Simulation summary

rev-vdW-DF2 predicts that transfer of H from adsorbed Ir(Me-amd)(CO)2 to the surface, giving Ir(CH3NC(CH3)NCH2)(CO)2* and H*, on Ir(111) carrying 23.0 B per nm² (1.61 nm² cell, Me-amd: N,N'-dimethylacetamidinate) (remark: the surface itself rearranges; the layer rearranges into a lower form than its reference; the search may have missed a lower arrangement of the layer) has a C–H distance in the transition state, breaking bond of 1.78 Å, an absolute value of the transition-state imaginary frequency, frozen slab of 477 cm⁻¹ and a net atomic Bader charges summed over the adsorbate in the transition state of -0.60 e.

ωB97M-V/SMD//B3LYP-D4 predicts that the GeH2(OH)-GeH3 germanium cluster model with its Ge-Ge bond oxidized by H2O2 and HF in aqueous solution (3 extra waters included explicitly, relative to the preassociated etchant at 1 M, multistep oxidation path) (remark: this method missed its lab check; probably too high, as this functional overestimates saddles with a long O-O bond) has a Gibbs energy of the second transition state relative to the separated reactants (Ge-F forms, Ge-O forms, Ge-Ge breaks, O-O breaks and H transfer, 25 °C) of 124.2 kJ/mol.

DFT (r2SCAN) predicts that an In atom (bonded to 6 O; 2.57 Å from the defect) at interstitial H (charge +1; as a hydroxyl; nearest metals Zn at 2.3 Å, Zn at 2.3 Å, In at 2.5 Å, In at 2.6 Å and In at 2.7 Å) in a-InZnO (In:Zn = 5:1) (remark: such values missed their lab check, which had only other elements; a learned potential made the glass) has a QCC C_Q for In-115 of -235 MHz and an electric field gradient asymmetry parameter of 0.77.

DFT (r2SCAN) predicts that a Ga atom (bonded to 4 O; 2.75 Å from the defect) at interstitial H (charge -1; as a hydroxyl; nearest metals Ga at 2.4 Å, Zn at 2.5 Å, Ga at 2.7 Å, Zn at 2.8 Å and Ga at 2.9 Å) in a-GaZnO (Ga:Zn = 2:1) (remark: such values missed their lab check; a learned potential made the glass; metals trap two of the electrons; includes a lasting rearrangement of the glass) has a ⁷¹Ga quadrupole coupling constant (C_Q) of 17.3 MHz and an electric field gradient asymmetry parameter of 0.77.

HSE06 on r2SCAN geometries gives a Zn atom (neighbours O at 1.86 and 1.89 Å; nearest metal Ga at 2.79 Å; 1.39 Å from the defect) at an O vacancy with one H 3.9 Å away (charge 0; as H on metal; the missing O was bonded to 2 Ga and 1 Zn; the metals nearest to the vacant site are Zn at 1.4 Å, Ga at 1.9 Å, Ga at 2.3 Å, Zn at 3.1 Å and Zn at 3.7 Å) in a-InGaZnO (In:Ga:Zn = 1:3:2) (remark: not checked against measurements; a learned potential made the glass; the isotropic part lacks core polarization; this form is never the stable one in HSE06) an isotropic ⁶⁷Zn hyperfine coupling constant of 184 MHz, a principal ⁶⁷Zn hyperfine coupling constant of smallest magnitude of 170 MHz, a ⁶⁷Zn hyperfine principal value (intermediate in magnitude) of 177 MHz and a principal ⁶⁷Zn HFCC (largest in magnitude) of 204 MHz.

r2SCAN+rVV10 gives the reaction O-H* + VCp2 → O-V(C5H5)* + CpH (first ligand exchange) on α-cristobalite SiO2(101) with 4.9 single silanols per nm² (1.63 nm² cell) (remark: this method missed its lab check on barriers; a second program differs on some of this step's energies) a ΔE‡ (from the adsorbed state) of 1.10 eV, an apparent activation energy (TS relative to the separated reactants) of 0.37 eV, a reverse activation barrier measured from the adsorbed final state of 0.80 eV and an overall barrier height, largest energy difference between any state and a later, higher one, counting desorption of 1.69 eV.

transition-state theory on r2SCAN+rVV10 predicts that the reaction Si-N + H2S → Si-SH + H-N of one molecule with one Si-N bond in non-crystalline Si2N2O (one representative 1.73 Å bond, attacked Si coordinated by 1 O and 3 N, leaving N by 3 Si at 108° and 111° to that bond) (remark: not checked against measurements; a learned potential made the glass; the attacked bond doesn't fully break; no tunnelling or back reaction) has a decadic logarithm of the kinetic prefactor in s⁻¹ with the zero-point vibrational term at 25 °C of 13.2, a log10 of the rate constant in s⁻¹ from the pre-reaction complex at 400 °C of -22.3, a log₁₀ k_eff (effective rate per bond in s⁻¹, equilibrium with 1 bar gas, 400 °C) of -31.2, a decadic logarithm of the kinetic prefactor in s⁻¹ with the zero-point vibrational term at 400 °C of 12.6, a log10 of the rate constant in s⁻¹ from the pre-reaction complex at 900 °C of -7.6 and a log₁₀ k_eff (effective rate per bond in s⁻¹, equilibrium with 1 bar gas, 900 °C) of -15.9.

HSE06-D3(BJ)//r2SCAN+rVV10 with a CCSD(T) cluster correction gives the etch step (*Si)(*SiH)2Si(OH) + HF(g) → (*SiH)2SiF(OH) + *SiH (HF breaking the Si-Si back bond) on H-terminated Si(110) (one H per surface Si atom) (simulation cell of 1.25 nm²) (remark: r2SCAN+rVV10 missed its lab check on barriers) a barrier height ΔE‡ above the adsorbed pre-reaction complex of 2.26 eV, an E(TS) − E(separated reactants) of 1.87 eV and an activation energy of the reverse reaction of 2.76 eV.

RPBE predicts that a regular Al-O bond near the Al2O3/4H-SiC(0001) interface (1.3 Å into the amorphous Al2O3 from interface 1, the Si face, (0001), of 4H-SiC against Al2O3, total charge 0, reaction: among the atoms of Al-O + HF, a step that breaks O-H and forms O-H) (remark: one path at one site in one model; a more direct path may be much lower; not checked against measurements) has an ETS relative to neutral site + HF(g) of 1.06 eV.

DD-r2SCAN gives La_Hf in ordered Hf0.5Zr0.5O2 in Pc (overall spin moment 2 μB when the defect charge is +1, 1 μB when it is 0) (remark: the same atoms are lower as another defect) a generalized coordinate change ΔQ, charge states +1/0 of 3.33 amu^½ Å and a largest single-atom relaxation between charge states +1 and 0 of 0.21 Å.

r2SCAN with half a core hole predicts that an O atom (neighbours Zn at 2.10 Å (which has 5 O), In at 2.19 Å (5 O), In at 2.21 Å (5 O), In at 2.48 Å (6 O), In at 2.53 Å (6 O)) in a-InGaZnO (In:Ga:Zn = 2:1:3) (defect-free quenched configuration #7, spectral broadening 1 eV, measured ZnO peak used as the energy calibration standard) (remark: not checked against measurements; a learned potential made the glass) has a σ_peak (O K-edge absorption, 1st of 2 peaks) of 1.11 Mb and a σ_peak (O K-edge, 2nd of 2 peaks) of 0.89 Mb.

DFT (r2SCAN) predicts that the C_Si-Mg_Si complex in 4H-silicon carbide in P63mc (4H polytype, charge +1, Cs symmetry, local vibrational mode: the 4th highest of 4, mostly of atoms other than the defect's C, in a phonon gap) (remark: its lab check passed, but had no case like this; the ground state's spin is unsure) has an ω_harm of 658 cm⁻¹ and a harmonic LVM frequency (defect carbon as ¹³C instead of ¹²C) of 657 cm⁻¹.